Computed values

Task: estimate the DFT-r2SCAN result for a H interstitial defect paired with Ti on the Hf site in monoclinic hafnia (total magnetization (μB): 1 for q = 0, 0 for q = -1, metastable minimum for q = 0) (remark: one charge is never the lowest (negative U); one vibration describes it poorly; the host also self-traps holes; such barriers missed their lab check, and real ones can be far lower).
Answer: classical activation energy for hole capture at charge -1, from the CC diagram 0.15 eV

Q: What does DD-r²SCAN give for a missing C atom paired with O on the C site in 4H-silicon carbide (C(h) and C(k) sites, total magnetization 1 μ_B (q = +1) and 0 μ_B (q = 0)) (remark: from an extrapolated curve; such barriers missed their lab check, and real ones can be far lower)?
A: The classical activation energy for hole capture at charge 0, from the CC diagram is 2.01 eV.